Computed values

* polar orthorhombic HfO2 (Pca21), N at the O position adjacent to Al at the Hf position, in its lowest form at each charge: r2SCAN meta-GGA (remark: the supercell may bias an open shell's anisotropy; not checked against measurements) linear strain dependence of the formation energy under in-plane biaxial tension on (001), defect charge +1, Fermi level pinned at the valence band edge -6 meV/%, strain derivative of the defect formation energy under uniaxial tension along [100], charge state +1, Fermi level at the VBM 4 meV/%
* α-Al2O3 (R-3c), N on O's site next to a vacancy of O, in its lowest form at each charge: r2SCAN meta-GGA (remark: the supercell may bias an open shell's anisotropy; not checked against measurements) strain derivative of the formation energy in charge state 0 under tensile biaxial strain in the (001) plane -59 meV/%, strain derivative of the defect formation energy for uniaxial stress along [100] (tensile strain positive), charge state 0, minimum over defect orientations -40 meV/%, strain sensitivity of the defect formation energy under [100] uniaxial tensile stress, signed maximum over orientations (q = 0) 6 meV/%